{"formula": "Zr5NbN5H2", "sg": "No. 160", "xc": "DFT (r2SCAN)", "E_f [eV per atom]": -1.5}
{"formula": "Cu2HgGeSeS3", "sg": "No. 8", "xc": "r²SCAN+rVV10", "E_f [eV per atom]": -0.4}